Calculated properties

We ran WC on the (110) surface of Nb2Ru3Al in P4/mmm (4.4 Å film) and found that its DOS within ~0.2 eV of EF is 0.831 states/eV per atom. When tetragonal InFeSc2 (110) in P4/mmm (film 9.0 angstroms in thickness) is calculated with PBEsol (remark: doubtful), the DOS within ~0.2 eV of EF is 1.105 states/eV per atom. We ran HSE06 on the (101) surface of La2Rh2Pd in P4/mbm (3.4 Å film) and found that its DOS within ~0.2 eV of EF is 0.375 states/eV per atom. We ran HSE03 on orthorhombic GaCu2CaGe in Imm2 and found that its DOS within ~0.2 eV of EF is 0.329 states/eV per atom. We ran PBEsol on a (001) thin film of TiPSe (thickness ≈ 12 Å, indices referred to the ordered cell) and found that its DOS within ~0.2 eV of EF is 0.449 states/eV per atom. When NiSe in P-3m1 is calculated with HSE06, the DOS within ~0.2 eV of EF is 0.588 states/eV per atom and the average Fermi velocity is 4.969 10⁵ m/s. We ran r²SCAN+SOC on tetragonal IrNb8 (100) in I4/mmm (film 9.7 angstroms in thickness) and found that its DOS within ~0.2 eV of EF is 1.051 states/eV per atom. When rhombohedral InAuPd2Sc4 (11-20) in R-3m (film 11.8 angstroms in thickness) is calculated with r2SCAN, the DOS within ~0.2 eV of EF is 0.684 states/eV per atom.